wurtzite MgO, (0001)-plane biaxial strain: +0.75%
functional: GW (G0W0@PBE)
calculated energy band gap: 5.46 eV
expt.: unstrained MgO (Fm-3m): band gap = 7.67 eV (ground-state structure, not zinc-blende; at Γ)

cubic Al1 Mo2 Ru1 [Fm-3m]
functional: PBEsol
remark: without LO-TO splitting
highest Γ-point phonon frequency: 319 cm-1